Simulation summary

| Crystal | Symmetry | System | Theory | Result |
|---|---|---|---|---|
| rhombohedral SrSnO3 (11-20) surface | R-3c, rhombohedral | 5.8 Å slab | r2SCAN+D3(BJ)-ATM | CBM depth below vacuum 3.46 eV |
| monoclinic K2CdCl4 (100) surface | C2/m, monoclinic | 5.7 Å slab | optB88-vdW | IP 6.09 eV |
| Sr2In3Bi2 | C2/m | (100) surface, 16.8 Å film | DFT (r2SCAN) | E_surf 0.38 J/m^2 |
| rhombohedral SrTiSb2 (11-20) surface | R-3m, rhombohedral | 8.2 Å slab | DFT (PBEsol) | vacuum work function 3.69 eV |
| UPb2TeO8 | P21/c | (001) surface, 11.9 Å film | HISS | IP 7.05 eV |
| tetragonal CaRhGa3 | I4mm, tetragonal | - | hybrid DFT (HSE06) | D(E) averaged from about 0.2 eV below to about 0.2 eV above E_F 0.425 states/eV per atom |
| hexagonal YRh2Sn (10-10) surface | P63/mmc, hexagonal | 3.8 Å slab | hybrid DFT (HSE06) | D(E) averaged from about 0.2 eV below to about 0.2 eV above E_F 0.598 states/eV per atom |
| monoclinic Zn3As2O6 | P21/c, monoclinic | - | DFT (r2SCAN) | theoretical VBM–CBM gap 4.17 eV |
| monoclinic Fe2CoPt3 (110) surface | P2/m, monoclinic | 9.2 Å slab | DFT (PBEsol) | D(E) averaged from about 0.2 eV below to about 0.2 eV above E_F 1.012 states/eV per atom; spin polarisation of the electronic states near the Fermi level -55.33 %; maximum atom-resolved spin moment 3.117 Bohr magnetons |
| orthorhombic Pd3Se (110) surface | Cmcm, orthorhombic | 13.6 Å slab | hybrid DFT (HSE06) | vacuum work function 5.05 eV |
| triclinic InSn11O6F6Br6 | P1, triclinic | - | DFT-LDA | maximum atom-resolved spin moment 0.157 Bohr magnetons |
| tetragonal RhGa4Al | I4/mcm, tetragonal | - | mBEEF | D(E) averaged from about 0.4 eV below to about 0.4 eV above E_F 0.345 states/eV per atom |
| Rh2In2Sn | - | slab cut parallel to the (10-10) plane, about 8 Å thick, orientation given in the ordered crystal's axes, with gallium in place of the outermost indium | SOGGA | D(E) averaged from about 0.2 eV below to about 0.2 eV above E_F 0.502 states/eV per atom |
| HfZr2Ti3Sn3 | Amm2 | - | DFT (r2SCAN) | theoretical VBM–CBM gap 0.00 eV |
| Zr3Nb2Ge3 | P63/mcm | neutral Zr-on-Nb antisite, 32-atom cell, from the pure elements | DFT (PBEsol) | defect formation energy -0.33 eV |
| SnPo | F-43m | (110) surface, 10.2 Å film | DFT (r2SCAN) | mean NN distance 3.057 Å; film thickness measured between the outermost atomic centers 6.960 Å; min. internuclear distance 3.038 Å |